Within binary-encounter-Bethe (BEB) theory on G0W0 levels//ωB97X-D3(BJ), gaseous IrBr(CO) (name: bromo(carbonyl)iridium) (remark: not checked against measurements) is found to have a total ionisation cross section σ_ion for 10 eV electrons of 0.144 Å², a total ionisation cross section σ_ion for 12 eV electrons of 1.05 Å², a total ionisation cross section σ_ion for 15 eV electrons of 3.14 Å², a total ionisation cross section σ_ion for 20 eV electrons of 6.14 Å², a total ionisation cross section σ_ion for 30 eV electrons of 10.2 Å² and a total ionisation cross section σ_ion for 50 eV electrons of 13.2 Å².
Within HSE06-D3(BJ) on r2SCAN+rVV10 geometries, a parallel bilayer of CdI2-type ZnCl2 on GaS in AbbA CaB stacking (sites lettered from the bottom, anions in capitals, strained to a common lattice) (remark: not checked against measurements) is found to have an out-of-plane potential difference (top minus bottom, in vacuum) of 73.0 mV.
A Zn atom (bonded to 4 O at 1.93 to 2.11 Å) in amorphous gallium-zinc oxide (2:1 Ga:Zn) (defect-free, quenched sample 8) was studied in LAK on r2SCAN geometries (remark: such values missed their lab check; a learned potential made the glass), where its C_Q(⁶⁷Zn) equals 20.7 MHz.
Within LC-ωPBE + transition-state theory with a kT/h prefactor, a Ga dangling bond (backed by three As) near the interface of HfO2 on GaAs(110) (1.0 Å into the GaAs from interface 2, the lower (110) face of GaAs against HfO2, total charge 0, reaction: Ga• + HCl → Ga-Cl + H) (remark: one path at one site in one model; the released atom ends up bonded, not free; an end point may not be fully relaxed; not checked against measurements) is found to have a log10(k_forward [s⁻¹]), ZPE included, at 125 °C of 6.2, a log10(k_forward [s⁻¹]), ZPE included, at 400 °C of 9.2, a zero-point-corrected log10 of the reverse reaction rate in s⁻¹ at 125 °C of -9.9 and a zero-point-corrected log10 of the reverse reaction rate in s⁻¹ at 400 °C of -0.3.